Calculated properties

- Al<sub>2</sub>O<sub>3</sub>/Al<sub>0.25</sub>Ga<sub>0.75</sub>N(0001) interface with a nearby oxygen vacancy, 3.6 Å into amorphous Al<sub>2</sub>O<sub>3</sub> from interface 1 (Ga face, (0001), of Al<sub>0.25</sub>Ga<sub>0.75</sub>N), site bonded to 3 Al: DFT (r2SCAN) (remark: one site in one model; a metastable level in HSE06; includes a wider rearrangement of the stack; not converged with the cell's size; the same calculation in HSE06 missed its lab check) (+1/0) charge transition level above the VBM of Al<sub>0.25</sub>Ga<sub>0.75</sub>N 2.57 eV